First-principles data

[DFT (r2SCAN)] InSiO3 (C2/c, monoclinic): bulk modulus = 116 GPa
[r2SCAN+rVV10] AlIn3Tl4S8 (P63/mmc, hexagonal): bulk modulus = 59 GPa
[DFT (r2SCAN)] Ag3LaO6 (P21/m, monoclinic): bulk modulus = 91 GPa
[r2SCAN+rVV10] MgGa2SnAs4 (I-42m): bulk modulus = 64 GPa